DFT results

Calculations on CaSnS2 [P4/mmm, No. 123] with r2SCAN yield an elastic constant C44 of 20.88 GPa, a Poisson's ratio (Hill average) of 0.262, a longitudinal speed of sound in a polycrystal of 5.224 km/s, a transverse speed of sound in a polycrystal of 2.966 km/s and an elastic Debye temperature of 340.7 K.